Q: What does rev-vdW-DF2 give for a substitutional S impurity at a lattice site 1.8 Å beneath the (100) surface of Rh (structural relaxation displaces sulfur from the site) (remark: metastable, as the impurity lies over 1 eV lower away from the site)?
A: The height of S above the clean surface's top atoms is -0.64 Å, the displacement of S from the lattice site is 1.19 Å, the distance from S to the nearest Rh is 2.22 Å, the Bader charge of S is -0.21 e and the largest displacement of a host atom is 0.21 Å.

Q: What does rev-vdW-DF2 give for one S atom in Ir(111) (substitutional site, top surface layer) (structural relaxation displaces sulfur from the site)?
A: The height of S above the clean surface's top atoms is 1.39 Å, the displacement of S from the lattice site is 1.90 Å, the distance from S to the nearest Ir is 2.24 Å, the Bader charge of S is -0.17 e and the largest displacement of a host atom is 0.09 Å.

Task: estimate the rev-vdW-DF2 result for a substitutional S impurity at a lattice site 4.6 Å beneath the (100) surface of Mo.
Answer: height of S above the clean surface's top atoms -4.50 Å, displacement of S from the lattice site 0.34 Å, distance from S to the nearest Mo 2.47 Å, Bader charge of S -0.92 e and largest displacement of a host atom 0.08 Å

Q: What does rev-vdW-DF2 give for atomic S on the Al-terminated θ-CuAl2(001) surface (1.4 S/nm², most stable site)?
A: The height of S above the clean surface's top atoms is 1.64 Å, the distance from S to the nearest Al is 2.31 Å and the Bader charge of S is -1.51 e.

Task: estimate the rev-vdW-DF2 result for a substitutional S impurity at a lattice site 1.9 Å beneath the (100) surface of Pd (structural relaxation displaces sulfur from the site).
Answer: height of S above the clean surface's top atoms -0.76 Å, displacement of S from the lattice site 1.17 Å, distance from S to the nearest Pd 2.26 Å, Bader charge of S -0.10 e and largest displacement of a host atom 0.17 Å

Q: What does rev-vdW-DF2 give for surface-bound atomic sulfur on ruthenium (0001) (1.7 S/nm², most stable site)?
A: The height of S above the clean surface's top atoms is 1.70 Å, the distance from S to the nearest Ru is 2.32 Å and the Bader charge of S is -0.41 e.

Q: What does rev-vdW-DF2 give for surface-bound atomic sulfur on aluminum (111) (2.0 S/nm², most stable site)?
A: The height of S above the clean surface's top atoms is 1.54 Å, the distance from S to the nearest Al is 2.35 Å and the Bader charge of S is -1.53 e.

Task: estimate the rev-vdW-DF2 result for substitutional S at the Al site 2.1 Å below the Al/Co-terminated CoAl(110) surface.
Answer: height of S above the clean surface's top atoms -2.09 Å, displacement of S from the lattice site 0.03 Å, distance from S to the nearest Co 2.18 Å, Bader charge of S -0.66 e and largest displacement of a host atom 0.18 Å

Q: What does rev-vdW-DF2 give for S in place of one Rh atom 0.5 Å below the Si-terminated MnP-type RhSi(011) surface (axes b < a < c, S relaxes off the site) (remark: metastable, as the impurity lies lower away from the site)?
A: The height of S above the clean surface's top atoms is 0.76 Å, the displacement of S from the lattice site is 1.51 Å, the distance from S to the nearest Si is 2.29 Å, the distance from S to the nearest Rh is 2.44 Å, the Bader charge of S is -0.94 e and the largest displacement of a host atom is 0.99 Å.